Computed values

1. monoclinic Ag3In4Bi in No. 6: DFT (PBEsol) mean Bi-site bond distance (CN = 5) 3.045 Å
2. monoclinic BiAl3O6 in No. 8: DFT (PBEsol) mean Bi-site bond distance (CN = 5) 2.328 Å